[binary-encounter-Bethe (BEB) theory on G0W0 levels//ωB97X-D3(BJ)] gaseous Bi(OH), name: hydroxobismuth (remark: this method missed its lab check): peak electron-impact total ionization cross section (TICS) = 7.17 Å²
[binary-encounter-Bethe (BEB) theory on G0W0 levels//ωB97X-D3(BJ)] gaseous SiF(OH)3, name: fluorotrihydroxysilane (remark: this method missed its lab check): peak electron-impact total ionization cross section (TICS) = 9.24 Å²
[binary-encounter-Bethe (BEB) theory on Hartree-Fock orbitals with an ωB97M-V threshold] gaseous NbF5(NCMe), name: (acetonitrile)pentafluoroniobium (remark: not checked against measurements; its ionization threshold is unsure): peak electron-impact total ionization cross section (TICS) = 13.1 Å², electron kinetic energy at the ionisation cross-section peak (E_peak) = 111 eV
[binary-encounter-Bethe (BEB) theory on G0W0 levels//ωB97X-D3(BJ)] gaseous CoMe(CO)2, name: dicarbonyl(methyl)cobalt (remark: not checked against measurements): peak electron-impact total ionization cross section (TICS) = 13.4 Å², electron kinetic energy at the ionisation cross-section peak (E_peak) = 92 eV
[binary-encounter-Bethe (BEB) theory on Hartree-Fock orbitals with an ωB97M-V threshold] gaseous ScCl2(NHtBu), name: (tert-butylamido)dichloroscandium (remark: not checked against measurements): peak electron-impact total ionization cross section (TICS) = 21.8 Å², electron kinetic energy at the ionisation cross-section peak (E_peak) = 74 eV
[binary-encounter-Bethe (BEB) theory on G0W0 levels//ωB97X-D3(BJ)] gaseous PtCl4, name: platinum tetrachloride (remark: not checked against measurements): peak electron-impact total ionization cross section (TICS) = 19.5 Å², electron kinetic energy at the ionisation cross-section peak (E_peak) = 71 eV
[binary-encounter-Bethe (BEB) theory on G0W0 levels//ωB97X-D3(BJ)] gaseous SnH(OH)2, name: hydridodihydroxotin (remark: this method missed its lab check): peak electron-impact total ionization cross section (TICS) = 8.44 Å²
[binary-encounter-Bethe (BEB) theory on G0W0 levels//ωB97X-D3(BJ)] gaseous Si(tBu)F3, name: (tert-butyl)trifluorosilane (remark: this method missed its lab check): peak electron-impact total ionization cross section (TICS) = 16.4 Å²
[binary-encounter-Bethe (BEB) theory on Hartree-Fock orbitals with an ωB97M-V threshold] gaseous InMe2(OH2), name: aquadimethylindium (remark: this method missed its lab check): peak electron-impact total ionization cross section (TICS) = 13.0 Å²
[binary-encounter-Bethe (BEB) theory on Hartree-Fock orbitals with an ωB97M-V threshold] gaseous ZnMe2, name: dimethylzinc (remark: this method missed its lab check): peak electron-impact total ionization cross section (TICS) = 9.07 Å²
[binary-encounter-Bethe (BEB) theory on G0W0 levels//ωB97X-D3(BJ)] gaseous ReO3H, name: hydridotrioxorhenium (remark: not checked against measurements): peak electron-impact total ionization cross section (TICS) = 9.05 Å², electron kinetic energy at the ionisation cross-section peak (E_peak) = 94 eV
[binary-encounter-Bethe (BEB) theory on G0W0 levels//ωB97X-D3(BJ)] gaseous SFCl, name: chlorofluorosulfur (remark: this method missed its lab check): peak electron-impact total ionization cross section (TICS) = 7.67 Å²